1. monoclinic Hf3Cu2Ga4 [#8]: r2SCAN magnetization M 0.0 Bohr magnetons per atom
2. Ta2MnFe3 [P63/mmc]: PBEsol (remark: the magnetic order is undecided) magnetization M 0.0 Bohr magnetons per atom
3. W3NiB3 [Cmcm]: r2SCAN magnetization M 0.0 Bohr magnetons per atom
4. monoclinic ScV3O9 [#15]: HSE06 magnetization M 0.0 Bohr magnetons per atom
5. Zr6FeGa2 [P-62m]: r2SCAN magnetization M 0.0 Bohr magnetons per atom
6. cubic Ba2ZnMoO6 [#225]: r2SCAN magnetization M 0.0 Bohr magnetons per atom
7. beta-LiAsSe2: r2SCAN+rVV10 magnetization M 0.0 Bohr magnetons per atom
8. KNa3WO5 [C2/m]: r2SCANh magnetization M 0.0 Bohr magnetons per atom
9. orthorhombic TiFeAs [#62]: r2SCAN magnetization M 0.0 Bohr magnetons per atom
10. orthorhombic Ca3Ga5 [#63]: r2SCAN magnetization M 0.0 Bohr magnetons per atom
11. orthorhombic LaCoAl4 [#63]: r2SCAN magnetization M 0.0 Bohr magnetons per atom
12. orthorhombic CaRu2GeN [#63]: r2SCAN magnetization M 0.0 Bohr magnetons per atom